compound, symmetry, functional, specific heat c_v at 298 K [kJ/(kg K)]
ZnGa2GeN4, I-42m, DFT (r2SCAN), 0.420